ordered Hf0.5Ti0.5Si2 [Amm2], +3.6% [010]/[100] shear strain by PBE -> mean nearest-neighbour distance 2.507 Å, minimum distance from Ti to its nearest neighbors 2.570 Å, maximum first-shell Ti–neighbour separation r_max 2.802 Å
Mn3Rh3Sn2 [P4mm], fixed Mn3Fe3Sn2 cell by PBEsol -> mean nearest-neighbour distance 2.609 Å, mean distance d_avg of the 12 nearest atoms from the Rh site 2.684 Å